1. wurtzite GaN with Mg on 6.25% of the cation sites and Mo on 2.08% of the cation sites, stress-free, one quasi-random Ga44Mg3MoN48 cell: DFT-LDA (remark: not checked against measurements) open-circuit longitudinal sound velocity along the c axis 7.88 km/s
2. wurtzite Al0.67Sc0.33N doped with 8.33% La on the cation sites, (0001) film, equibiaxial strain -2%, one SQS realization, cell contents Al28Sc16La4N48: DFT (PBEsol) (remark: not checked against measurements) open-circuit longitudinal sound velocity along the c axis 8.10 km/s
3. AlN (wurtzite), Zn content 8.33% and Zr content 8.33% of cation sites, zero external stress, random alloy modelled by one Al40Zn4Zr4N48 SQS: r2SCAN+rVV10 open-circuit longitudinal sound velocity along the c axis 9.65 km/s
4. wurtzite ZnS, stress-free: DFT-LDA (remark: not checked against measurements) open-circuit longitudinal sound velocity along the c axis 6.15 km/s
5. wurtzite AlN doped with 8.33% Y on the cation sites, (0001) film, equibiaxial strain +1%, one SQS realization, cell contents Al44Y4N48: r2SCAN+rVV10 (remark: not checked against measurements) open-circuit longitudinal sound velocity along the c axis 9.97 km/s
6. GaN (wurtzite), Ca content 25% and Ge content 25% of cation sites, zero external stress, random alloy modelled by one Ga24Ca12Ge12N48 SQS: r2SCAN+rVV10 (remark: not checked against measurements) open-circuit longitudinal sound velocity along the c axis 7.05 km/s
7. wurtzite Al0.75Sc0.25N doped with 8.33% La on the cation sites, (0001) film, equibiaxial strain -2%, one SQS realization, cell contents Al32Sc12La4N48: r2SCAN meta-GGA (remark: not checked against measurements) open-circuit longitudinal sound velocity along the c axis 8.61 km/s
8. ZnO (wurtzite), Na content 8.33% and In content 8.33% of cation sites, zero external stress, random alloy modelled by one Zn40Na4In4O48 SQS: DFT (PBEsol) (remark: not checked against measurements; the gap is narrow, which makes responses unsure) open-circuit longitudinal sound velocity along the c axis 5.84 km/s